Calculated properties

With r²SCAN-D4/SMD//B3LYP-D4, we obtain for the wet-chemical step in which aqueous OH⁻ breaks the Si-Br bond on post-halogen-etch silicon (modeled as the cluster SiH2(SiH3)-Br) (3 further explicit waters, etchant at 1 mol/L, direct path with no adduct) (remark: this method missed its lab check; the change with temperature is unreliable; rough, as its top isn't a saddle) a log10 of the Eyring rate per bond in s⁻¹ (80 °C, 1 mol/L of etchant) of 7.0.
Calculations on Ca/Ti co-substituted wurtzite AlN with cation-site fractions of 8.33% Ca and 8.33% Ti ((0001) film at -1% biaxial strain, one quasi-random Al40Ca4Ti4N48 cell) with r²SCAN+rVV10 (remark: this method missed its lab check) yield an optical permittivity perpendicular to c of 4.70 and an optical permittivity along c of 4.99.
Calculations on the gas-phase ion-pair formation e⁻ + SnF4(py) → SnF3(py)⁺ + F⁻ + e⁻ (py: pyridine) with r²SCAN-D4//ωB97X-D3(BJ) (remark: not checked against measurements) yield a thermochemical threshold energy at 0 K of 8.58 eV.
With DD-PBE0, we obtain for H at an interstitial site in amorphous In-Ga oxide (In:Ga = 1:5 at. ratio) (180-atom sample no. 1, Fermi level at the conduction band minimum, against ½H2) (remark: a learned potential made the glass; not checked against measurements; includes a lasting rearrangement of the glass) a formation energy at the most stable site (charge -1, as a hydroxyl beside two trapped electrons) of 0.03 eV.
Calculations on the reaction HI* → H* + I* on Al-terminated θ-CuAl2(001) precovered with 10.9 F per nm² (1.46 nm² cell) with harmonic transition-state theory on optB88-vdW//rev-vdW-DF2 (remark: the same calculation in rev-vdW-DF2 missed its lab check on clean surfaces' barriers; the surface itself rearranges; the layer has a lower arrangement that the search missed; counts from the reactant's rearranged layer; the top may be too high, as its layer is in a higher form than the reactant's; the search may have missed a lower arrangement of the layer; may include a further rebuilding of the surface; only an estimate, as no saddle converged) yield a log10 of the backward rate constant in s⁻¹ (300 °C, per site at unit coverages) of -5.0.
With rev-vdW-DF2, we obtain for CN-covered Mo/Si-terminated tetragonal MoSi2(110) (1.25 nm² cell) (remark: the surface itself rearranges) a work function (11.2 per nm²) of 8.84 eV, a mean Bader charge per adsorbate (11.2 per nm²) of -0.72 e, a work function (12.0 per nm²) of 9.03 eV, a mean Bader charge per adsorbate (12.0 per nm²) of -0.70 e, a work function (12.8 per nm²) of 9.14 eV and a mean Bader charge per adsorbate (12.8 per nm²) of -0.66 e.
Calculations on an O atom (neighbours Ga at 1.88 Å (which has 4 O), Zn at 1.96 Å (4 O), In at 2.06 Å (6 O)) in amorphous In-Ga-Zn oxide (In:Ga:Zn = 2:2:1) (defect-free, quenched sample 4, 1 eV broadening, energy scale calibrated to ZnO's measured peak) with LAK with a full core hole on r²SCAN geometries (remark: such values missed their lab check; a learned potential made the glass) yield an onset of the O K-edge absorption (where the cross-section reaches 0.25 Mb) of 531.44 eV, a centroid of the O K-edge absorption (over 528 to 548 eV) of 538.41 eV, a peak energy of the O K-edge absorption (1st of 4 peaks) of 534.5 eV, a peak energy of the O K-edge absorption (2nd of 4 peaks) of 536.4 eV, a peak energy of the O K-edge absorption (3rd of 4 peaks) of 539.6 eV and a peak energy of the O K-edge absorption (4th of 4 peaks) of 545.7 eV.
Calculations on the gas-phase dissociative electron attachment e⁻ + Nb(NtBu)(OH)2 → Nb(OH)2⁻ + NtBu with B2GP-PLYP-D3(BJ)//ωB97X-D3(BJ) (remark: not checked against measurements; spin-contaminated) yield a thermochemical threshold energy at 0 K of 5.10 eV.
Calculations on polar orthorhombic (Pca21) ZrO2 ((111) film at +3% biaxial strain, single domain, axis 1 the long one and 3 along the polarization as counted from fluorite) with r2SCAN (remark: not checked against measurements) yield an elastic constant C44 of 71 GPa, an elastic constant C55 of 23 GPa and an elastic constant C66 of 76 GPa.
With B2GP-PLYP-D3(BJ)//ωB97X-D3(BJ), we obtain for the gas-phase dissociative ionization e⁻ + GaCl2(NEtMe) → GaCl2⁺ + NEtMe + 2 e⁻ (remark: not checked against measurements) a thermochemical threshold energy at 0 K of 11.33 eV.
Calculations on the reaction MoCl5 → MoCl5* (between the inhibitors) at a full inhibitor layer of trimethoxy(propyl)silane (bound by Si(nPr)(OMe)3 → SiC6H15O3* + ½ H2; 1.8 per nm²) on bare Pt(111) surface (1.67 nm² cell) with r²SCAN+rVV10 (remark: not checked against measurements; the inhibitors move aside, over an unknown barrier) yield a reaction energy (from the separated reactants to the adsorbed products) of -1.88 eV.
With PBEsol on r²SCAN geometries, we obtain for the model's 39 N atoms bonded to six Ta in the electrode in a stack of amorphous SiO2 between TaN(001) electrodes with 4.0 more O per nm² (remark: atoms' shifts narrowly missed their lab check; one small model of the interface) a mean initial-state N 1s binding-energy shift (relative to the mean line inside the electrode) of 0.06 eV, a lowest initial-state N 1s binding-energy shift (relative to the mean line inside the electrode) of -0.62 eV and a highest initial-state N 1s binding-energy shift (relative to the mean line inside the electrode) of 0.51 eV.
Calculations on carbon trapped by the titanium vacancy in titanium trialuminide (space group I4/mmm) (C next to 4 Al and 1 Ti, including the vacancy's formation, C taken from diamond, removed Ti referred to the pure element) with PBEsol on rescaled r²SCAN geometries (remark: not checked against measurements; a site further from the vacancy may bind it more) yield a solution energy (without zero-point energy) of 3.48 eV.
Calculations on the recoil ejection of SiCl from the surface of bare buckled-dimer Si(100)-p(2×2) + Cl (1.7 nm⁻²) (kick along the outward normal to the group SiCl as a whole, which has 3 Si-Si bonds to the surface and whose Si lies 1.93 Å below the highest atom, 1.18 nm² cell at 0 K) with PBEsol on r²SCAN geometries (remark: the same calculation in r2SCAN missed its lab check on differences between elements' cohesive energies) yield a frozen-atom removal energy (to take neutral SiCl far away with every atom frozen) of 5.87 eV.
With PBEsol + SOC + Landauer transport, we obtain for the [1-10] asymmetric tilt boundary Σ3(55-4)/(-1-18) in BCC W (remark: the same calculation in r2SCAN missed its lab check) a specific resistance of 1.42 fΩ m², a mean electron reflection probability (incident from the (55-4) grain) of 52.5 %, a mean electron reflection probability (incident from the (-1-18) grain) of 54.0 % and a Landauer conductance per area of 0.3744 ×10¹⁵ S/m².
Calculations on the gas-phase dissociative ionization e⁻ + CF2ClI → CF2I⁺ + Cl + 2 e⁻ with PBE0-D3(BJ)//ωB97X-D3(BJ) yield a thermochemical threshold energy at 0 K of 11.44 eV.